With r2SCAN, we obtain for Sc4MgCu (space group P4/mmm) a mean atomic volume of 22 A^3/atom.

Calculations on monoclinic Mg₄NF₅ (space group C2/m) with r2SCAN yield a mean Mg Bader volume of 4.7 Å³, a mean N Bader volume of 17.2 Å³ and a mean F Bader volume of 15.2 Å³.